Computed values

Compound, Space group, System, Method, Remark, Electrical resistivity in the T → 0 limit [μΩ·cm], Concentration-normalised residual resistivity of the defects [μΩ cm per % of sites]
RuAl, Pm-3m, "Pt randomly substituted for Ru, 11.8 per 100 lattice sites, or 24% of the Ru sites, atoms at rest, averaged over directions", LDA + Kubo-Greenwood on PBEsol geometries, -, 14.0, 1.2
Ru, P63/mmc, "randomly placed Ir atoms on Ru sites, 25.0 per 100 lattice sites, atoms at rest, averaged over directions", LDA + Kubo-Greenwood on PBEsol geometries, "the extrapolation to zero broadening is over 20% unsure; spin-orbit coupling, which is left out, would probably raise it", 3.7, 0.15